Computed values

Crystal & Space group & Method & Mean interband ε2 from 800 to 2500 nm \\
\hline
Pt$_{2}$RhRu & #119 & r2SCAN meta-GGA & 114 \\
NiSbY & #194 & r2SCAN meta-GGA & 22 \\